Computed values

Task: estimate the DFT-PBE result for SrPtSi3 (space group I4mm).
Answer: net moment 0.00 μB per atom

Q: What does DFT-r2SCAN give for Ba3MoO6 (space group R-3)?
A: The net moment is 0.00 μB per atom.

Task: estimate the DFT-PBEsol result for MnFeS2 (space group Pccm).
Answer: energy of formation -0.53 eV per atom

Q: What does DFT-r2SCAN give for F7Rh (space group Imm2)?
A: The density is 3.35 g/cm³, the energy above competing phases is 192 meV/atom and the cohesive energy is 2.51 eV/atom.

Q: What does DFT-r2SCAN give for Cd3In6Ir2K (space group P6/mmm)?
A: The volume is 24.2 Å³ per atom.

Q: What does DFT-r2SCAN give for MgNiSn (space group F-43m)?
A: The bulk modulus is 87 GPa.

Task: estimate the DFT-HSE06 result for Li4MgP2 (space group R-3m).
Answer: calculated band gap 1.34 eV

Task: estimate the DFT-r2SCAN result for LiNOTh (space group P3m1).
Answer: net moment 0.00 μB per atom